Computed values

At the r²SCAN+rVV10+SOC level, neutral interstitial tin (Sn_{i}) in Y4InSnC2 (space group #187) (32-atom cell) shows a N(E) within ~0.4 eV of EF of 0.351 states/eV per atom.
According to PBEsol, CaPtCuGa2 (space group #119) has a volume of 17.8 Å^3/atom.